First-principles data

| Compound | Symmetry | Case | Method | Remark | Result |
|---|---|---|---|---|---|
| surface reaction Ir(PF3)4(a) → Ir(PF3)3(a) + PF3(a) over Si-terminated IrSi(011) (axes b < a < c) | - | - | optB88-vdW//rev-vdW-DF2 | this method puts whole depositions too far uphill | reaction energy (each species adsorbed separately) -1.63 eV |
| BMe3 adsorbed on bare Si(100), with buckled dimers (p(2×2)) | - | coverage 0.85 per nm², reacted: split into BC2H6 (on Si) and CH3 (on Si), 1 B-C bond opened | ωB97M-V//r2SCAN+rVV10 | the same calculation in r2SCAN+rVV10 missed its lab check; other products may be lower | reactive adsorption energy from the gas (negative if exothermic) -2.24 eV |
| diamond (C) | - | v_C-O_C, charge state -2, S = 1, approximately Cs symmetry | r2SCAN on HSE06 geometries | such values missed their lab check; not corrected for spin contamination | zero-field splitting D (spin-spin part only) 3190 MHz; size of the zero-field splitting E (spin-spin part only) 248 MHz |
| Au | #225 | vanadium substitutional | RPBE | - | local magnetic moment of the V defect atom along the cell's 2.50 μB |